1. tetragonal MgLiFrTe2 [#119]: GGA-PBEsol computed maximum gap around the Fermi energy 2.273 eV, computed gap between the highest occupied and lowest unoccupied levels 2.273 eV
2. tetragonal ordered Ge0.25Si0.75 [#115], Sn_Si defect (site 3 of 4), 1 in every 24 substituted: HSE computed maximum gap around the Fermi energy 1.034 eV, computed gap between the highest occupied and lowest unoccupied levels 1.034 eV
3. monoclinic Zn4Mg2S5Se [#8]: HSE computed maximum gap around the Fermi energy 3.227 eV, computed gap between the highest occupied and lowest unoccupied levels 3.227 eV
4. 6H-SiC [P63mc]: LDA computed maximum gap around the Fermi energy 1.974 eV, computed gap between the highest occupied and lowest unoccupied levels 1.974 eV [experiment: band gap 2.86 eV (6H, 298 K, indirect)]